Computed values

At the PBE level, GeSiN2O (Cm) (-3% strain applied along the [100] axis) shows a distance from O to its farthest first-shell neighbor of 1.777 Å and an average Poisson strain of 0.482 %.

According to PBE, ordered Ge0.5Si0.5O2 (Cmmm) (+2.4% strain applied along the [100] axis) has a distance from O to its farthest first-shell neighbor of 1.969 Å and an average Poisson strain of -0.240 %.

According to PBEsol, Cu5Ag3O4 (Cm) (-0.8% strain applied along the [001] axis) has a distance from O to its farthest first-shell neighbor of 1.839 Å and an average Poisson strain of 0.416 %.

According to PBEsol, Zr2PbBaO6 (Amm2) has a distance from O to its farthest first-shell neighbor of 2.357 Å.

At the rev-vdW-DF2 level, ordered W0.5Mo0.5O3 (Pmc21) (+1.5% (001) biaxial strain) shows a distance from O to its farthest first-shell neighbor of 2.101 Å and an out-of-plane strain normal to (001) of -2.172 %.

According to PBEsol, AlGaO3 (Cm) (-0.75% (100) biaxial strain) has a distance from O to its farthest first-shell neighbor of 2.048 Å and an out-of-plane strain normal to (100) of 0.913 %.

According to PBEsol, NbScSr2O6 (Amm2) (-1.5% (010) biaxial strain) has a distance from O to its farthest first-shell neighbor of 2.142 Å and an out-of-plane strain normal to (010) of 1.070 %.

At the PBEsol level, TaScO4 (Pnc2) (-1.6% strain applied along the [001] axis) shows a distance from O to its farthest first-shell neighbor of 2.138 Å and an average Poisson strain of 0.464 %.

According to r²SCAN, Cu3AgO2 (Cmce) (-1% (001) biaxial strain) has a distance from O to its farthest first-shell neighbor of 1.825 Å and an out-of-plane strain normal to (001) of 1.722 %.

At the PBE level, V4CuCaO12 (P-1) (-1.5% (001) biaxial strain) shows a distance from O to its farthest first-shell neighbor of 2.334 Å and an out-of-plane strain normal to (001) of 0.627 %.

At the PBE level, TaNb2TiO8 (Pm) (+2.4% (010) biaxial strain) shows a distance from O to its farthest first-shell neighbor of 2.318 Å and an out-of-plane strain normal to (010) of -1.673 %.

According to r²SCAN, Sc2MgGeO6 (P21/c) (under an applied pressure of 10 GPa) has a distance from O to its farthest first-shell neighbor of 2.303 Å and a relative change in volume ΔV/V0 of -4.765 %.